First-principles data

formula  space group  case  method  remark  top zone-centre optical mode [1/cm]
ordered AlAs$_{0.25}$Sb$_{0.75}$  No. 115  -  r2SCAN  without LO-TO splitting  354
HgZn$_2$Te$_3$  No. 20  -  PBEsol  without LO-TO splitting  187
SrCu$_2$O$_2$  No. 141  -  r2SCAN  without LO-TO splitting  609
RuNiCuAl$_3$  No. 99  -  MACE-MPA-0 (machine-learned potential)  without LO-TO splitting  346
In7PAs6  R3m  at 4 GPa  r2SCAN  without LO-TO splitting  338
inverse perovskite Ca$_3$SnO  -  biaxially strained by +0.75% in the (111) plane  HSE06  without LO-TO splitting  286
ordered HgS$_{0.75}$Se$_{0.25}$  No. 156  -  PET-MAD-S 1.6 (machine-learned potential)  without LO-TO splitting  270
fluorite-type PtIn$_2$  -  biaxially strained by +2.4% in the (111) plane  r2SCAN  without LO-TO splitting  138
In$_5$N$_4$P  No. 160  -  r2SCAN  without LO-TO splitting  568
Cd5Se3Te2  R3m  -1.5% uniaxial strain along [0001]  PBEsol  without LO-TO splitting  194
ordered Cs$_{0.5}$Rb$_{0.5}$BiS$_2$  No. 5  -  PBEsol  without LO-TO splitting  297
In$_3$B$_3$As$_2$Sb$_4$  No. 156  -  SevenNet-l3i5 (machine-learned potential)  without LO-TO splitting  764
Ba2GaAl  R3m  +4.5% biaxial strain in the (0001) plane, other dimensions held  PET-OMat-S (machine-learned potential)  without LO-TO splitting  219
Ti$_7$Ge  No. 200  -  PBEsol  without LO-TO splitting  297
W2Ru2CN  Pm  -  PET-OMat-S (machine-learned potential)  without LO-TO splitting  605
Pb4SiGe3  P3m1  -  HSE06  without LO-TO splitting  343